First-principles data

formula; space group; case; theory; total magnetic moment per atom [μB per atom]
ZnOsF6; P3; -; PBEsol; 0.25
LuVO₃; Pnma; (001)-oriented surface, 7.7 Å film; rMS-RPBEl; 0.40